| Crystal | Space group | System | Functional | Remark | Result |
|---|---|---|---|---|---|
| W2MoPd | P4/mmm | - | DFT-PBEsol | - | in-plane ρ0 × λ (⊥ c) 8.892 10⁻¹⁶ Ω m²; ρλ along the c-axis 7.002 10⁻¹⁶ Ω m² |
| In3P2As | P-3m1 | +1% uniaxial strain along [0001], other dimensions held | DFT-PBEsol | - | intrinsic resistivity at 300 K 31.8 μΩ cm |
| alpha-HfBaP₂O₈ | - | +1.5% uniaxial strain along [001], other dimensions held | DFT-PBEsol | - | min. optical phonon freq. at Γ (imag. as negative) 22.90 cm⁻¹; one-third of the trace of the high-frequency dielectric tensor 3.015; directionally averaged long-wavelength refractive index 1.736 |
| tetragonal SnZn₂Zr₃ | P4/mmm | - | DFT-r2SCAN | - | DOS near EF (about ±0.4 eV) 0.724 states/eV per atom; highest zone-center phonon frequency of the computed cell 240.2 cm⁻¹ |
| tetragonal Y₃LaO₄F₄ | I4mm | - | SCAN+rVV10 | - | heat of formation -4.29 eV/atom |
| trigonal scandium oxysulfide (Sc₂O₂S) | P3̄m1 | +3% biaxial strain in the (0001) plane, other dimensions held | WC | - | E(ε) − E(0) 23.79 meV atom⁻¹; avg. in-plane stress (+ = tension) 8.901 GPa |
| trigonal Bi₂SrO₆ | P3̄1m | +4.5% biaxial strain in the (10-10) plane | DFT-HSE06 | - | min. optical phonon freq. at Γ (imag. as negative) 69.95 cm⁻¹ |
| Li3AsO4 | I-42m | - | DFT-HSE06 | - | bulk elastic modulus 72 GPa |
| trigonal rubidium tellurite (Rb₂TeO₃) | P321 | -1.5% biaxial strain in the (0001) plane | r²SCAN-L | - | E(ε) − E(0) 2.355 meV atom⁻¹; avg. in-plane stress (+ = tension) -0.911 GPa |
| monoclinic Sc₂SiSe | C2/m | - | LAK | - | DOS near EF (about ±0.4 eV) 0.208 states/eV per atom |
| NaGaSe2S | Cm | - | PET-OMAD-S (machine-learned potential) | without LO-TO splitting | highest optical phonon frequency at Γ 325 cm⁻¹ |
| triclinic CuNiRuNb | P1̄ | - | SevenNet-0 (machine-learned potential) | doubtful: it relaxed to a cell whose proportions differ from the given one's by over 8% | atomic volume 13.9 Å³/atom |
| triclinic CsFrBr₂Cl₂ | P1̄ | - | DFT-r2SCAN | - | atomic volume 43.0 Å³/atom |
| Al4CO4 | Cmc21 | +2.25% uniaxial strain along [001] | DFT-r2SCAN | - | E(ε) − E(0) 3.255 meV atom⁻¹; uniaxial stress σ (positive in tension) 3.814 GPa |
| CsRbV2N4 | F-43m | -1% uniaxial strain along [110] | DD-RSH-CAM | - | calculated lowest direct band-gap energy E_dir 1.388 eV |
| tetragonal SnZrBa₂O₆ | I4/m | - | DFT-PBEsol | without LO-TO splitting | highest optical phonon frequency at Γ 770 cm⁻¹ |